{"formula": "NiSi3P4", "sg": "I-42m", "case": "electron carriers", "xc": "HSE06 + spin-orbit coupling", "thermoelectric power at 900 K and a carrier density of 1e+18 cm⁻³ [uV/K]": -316, "thermoelectric power at 900 K and a carrier density of 1e+19 cm⁻³ [uV/K]": -491, "thermoelectric power at 900 K and a carrier density of 1e+20 cm⁻³ [uV/K]": -305, "thermoelectric power at 900 K and a carrier density of 1e+21 cm⁻³ [uV/K]": -132}
{"formula": "Mg2Si2AsP3", "sg": "C2", "case": "holes", "xc": "HSE06 + spin-orbit coupling", "thermoelectric power at 900 K and a carrier density of 1e+18 cm⁻³ [uV/K]": 726, "thermoelectric power at 900 K and a carrier density of 1e+19 cm⁻³ [uV/K]": 529, "thermoelectric power at 900 K and a carrier density of 1e+20 cm⁻³ [uV/K]": 339, "thermoelectric power at 900 K and a carrier density of 1e+21 cm⁻³ [uV/K]": 169}
{"formula": "Ca2InGaS5", "sg": "Cmc21", "xc": "r2SCAN meta-GGA", "frequency of the most intense IR-active phonon [cm-1]": 210, "band strength A of the most intense IR absorption [km/mol]": 731, "summed IR intensity ΣI_IR [km/mol]": 3947, "max. polar LO freq. [cm-1]": 415}
{"formula": "ThAgPO", "sg": "P4/nmm", "case": "at T = 600 K", "xc": "r2SCAN meta-GGA", "remark": "These force constants put the top of the spectrum at 499 cm⁻¹, where frozen waves give 563, so the fit is doubtful", "cubic anharmonic force as a percentage of the harmonic force at classical thermal displacements": 21, "percentage contribution of four-phonon processes to the scattering of heat-carrying phonons": 24, "wave-like tunneling share of κL in percent": 9}